Computed values

A defect pair of a vanadium substitutional on Si and a C vacancy in 4H-silicon carbide (4H polytype, charge 0, spin 1/2, on the hexagonal site of C and the hexagonal site of Si, about Cs symmetry, nucleus: V with 3 C at 2.05 Å, part of the defect and with the most spin) was studied in DD-PBE0 on HSE06 geometries, where its ∫(ρ↑ − ρ↓) dV over the atom's Voronoi cell equals 1.132 electrons.
Al on Hf's site next to F on O's site in HfZrO4 in Pc (polar orthorhombic phase, Hf and Zr in alternate (001) planes, charge -1, spin 1/2, on the O site with 2 Hf and 1 Zr at a mean 2.11 Å, about C1 symmetry, nucleus: F with 1 Al at 1.93 Å, 1 Hf at 2.40 Å and 1 Zr at 2.56 Å, part of the defect, 2.56 Å from the atom with the most spin) was studied in r²SCAN on HSE06 geometries, where its ∫(ρ↑ − ρ↓) dV over the atom's Voronoi cell equals 0.009 electrons.
The Ge-Te pair (Ge_Si–Te_Si) in silicon (Si) (charge +1, spin 1/2, about C3v symmetry, nucleus: Te with 3 Si at 2.63 to 2.64 Å and 1 Ge at 2.73 Å, part of the defect, 2.73 Å from the atom with the most spin) was studied in DD-PBE0 on HSE06 geometries (remark: probably depends on the cell's size; sensitive to the k-mesh), where its ∫(ρ↑ − ρ↓) dV over the atom's Voronoi cell equals 0.019 electrons.
N on O's site next to interstitial Li in monoclinic HfO2 in P21/c (charge -1, spin 1/2, on the O site with 4 Hf at a mean 2.20 Å, about C1 symmetry, nucleus: Hf with 7 O at 2.05 to 2.24 Å, 3.41 Å from the atom with the most spin) was studied in r²SCAN on HSE06 geometries (remark: this charge is never the stable one), where its ∫(ρ↑ − ρ↓) dV over the atom's Voronoi cell equals 0.027 electrons.
The Cd-Sn pair (Cd_Ga–Sn_Ga) in gallium nitride (GaN) (charge +1, spin 1/2, about Cs symmetry, nucleus: Cd with 4 N at 2.13 to 2.25 Å, part of the defect, 2.25 Å from the atom with the most spin) was studied in r²SCAN on HSE06 geometries, where its ∫(ρ↑ − ρ↓) dV over the atom's Voronoi cell equals 0.036 electrons.
The Al-S pair (Al_Si–S_O) in low quartz (silica) (charge 0, spin 1/2, about C1 symmetry, nucleus: Si with 3 O at 1.59 to 1.60 Å and 1 S at 2.12 Å, 2.12 Å from the atom with the most spin) was studied in HSE06 hybrid DFT, where its ∫(ρ↑ − ρ↓) dV over the atom's Voronoi cell equals 0.007 electrons, its integrated s spin density inside the atomic PAW sphere equals -0.003 electrons, its net p-electron spin within the atom's projector augmented-wave sphere equals -0.005 electrons and its d-projected spin magnetization within the atom's PAW sphere equals 0.001 electrons.
Within r²SCAN on HSE06 geometries, the F-Hf pair (F_O–Hf_Y) in C-type yttrium oxide (charge -2, spin 1, on the Y site with 6 O at a mean 2.28 Å, about C1 symmetry, nucleus: Hf with 5 O at 2.09 to 2.24 Å, part of the defect, 3.72 Å from the atom with the most spin) is found to have a ∫(ρ↑ − ρ↓) dV over the atom's Voronoi cell of 0.115 electrons.
The Si-N pair (Si_Al–Nᵢ) in aluminum nitride (AlN) (charge +1, spin 1/2, about Cs symmetry, nucleus: Si with 4 N at 1.70 to 1.76 Å, part of the defect, 1.7 Å from the atom with the most spin) was studied in HSE06 hybrid DFT, where its ∫(ρ↑ − ρ↓) dV over the atom's Voronoi cell equals 0.014 electrons, its integrated s spin density inside the atomic PAW sphere equals -0.002 electrons, its net p-electron spin within the atom's projector augmented-wave sphere equals -0.004 electrons and its d-projected spin magnetization within the atom's PAW sphere equals 0.010 electrons.
The Y-H pair (Y_Zr–Hᵢ) in m-zirconia (charge -1, spin 1/2, about C1 symmetry, nucleus: Zr with 7 O at 2.03 to 2.29 Å, 3.32 Å from the atom with the most spin) was studied in r²SCAN on HSE06 geometries (remark: this charge is never the stable one), where its ∫(ρ↑ − ρ↓) dV over the atom's Voronoi cell equals 0.048 electrons.
Within PBEsol on HSE06 geometries, the F-vacancy pair (F_O–V_O) in A-type lanthanum oxide (charge -2, spin 3/2, on the O site with 6 La at a mean 2.73 Å and the O site with 4 La at a mean 2.39 Å, about Cs symmetry, nucleus: La with 6 O at 2.41 to 2.86 Å, 3.69 Å from the atom with the most spin) (remark: the ground state is unsure) is found to have a ∫(ρ↑ − ρ↓) dV over the atom's Voronoi cell of 0.220 electrons.
Within r²SCAN on HSE06 geometries, Ga on In's site next to interstitial O in bixbyite In2O3 in Ia-3 (charge +1, spin 1/2, on the In site with 6 O at a mean 2.19 Å, about C1 symmetry, nucleus: O with 1 Ga at 1.96 Å and 3 In at 2.18 to 2.29 Å, 2.57 Å from the atom with the most spin) is found to have a ∫(ρ↑ − ρ↓) dV over the atom's Voronoi cell of 0.038 electrons.
Within DD-PBE0 on HSE06 geometries, the N-N pair (N_O–N_O) in rutile tin dioxide (charge -1, spin 1/2, about Cs symmetry, nucleus: Sn with 1 N at 2.01 Å and 5 O at 2.09 to 2.10 Å, 3.57 Å from the atom with the most spin) is found to have a ∫(ρ↑ − ρ↓) dV over the atom's Voronoi cell of -0.001 electrons.
The Al-Mg pair (Al_Si–Mg_Si) in beta-silicon nitride (charge 0, spin 1/2, about C1 symmetry, nucleus: Si with 4 N at 1.72 to 1.74 Å, 1.73 Å from the atom with the most spin, mean of 2 alike) was studied in DD-PBE0 on HSE06 geometries, where its ∫(ρ↑ − ρ↓) dV over the atom's Voronoi cell equals -0.002 electrons.
Within r²SCAN on HSE06 geometries, a substitutional Ga dopant in diamond (carbon) (charge 0, spin 1/2, about C3v symmetry, nucleus: C with 4 C at 1.49 to 1.56 Å, 1.49 Å from the atom with the most spin, mean of 3 alike) is found to have a ∫(ρ↑ − ρ↓) dV over the atom's Voronoi cell of 0.011 electrons.